Simulation summary

| Crystal | Case | Functional | Remark | Result |
|---|---|---|---|---|
| one Zr-for-Al substitution 1.1 Å deep in Al3Ti(110) with Al termination | - | r²SCAN+rVV10 on rescaled rev-vdW-DF2 geometries | the same calculation in rev-vdW-DF2 missed its lab check on pure metals | E_sub (Zr replacing Al, solid Zr and Al as references) 0.52 eV; impurity segregation energy, E(this site) − E(same site type 4.0 Å deep) 0.00 eV |
| O3≡Si• dangling bond near the SiO2/Si(001) interface | 3.1 Å into the amorphous SiO2 from interface 1, total charge 0, reaction: Si-F + H2O → Si-OH + HF | HSE06 | one path at one site in one model; not checked against measurements | ETS − EIS 1.48 eV; backward barrier 1.09 eV; ΔE_rxn 0.39 eV |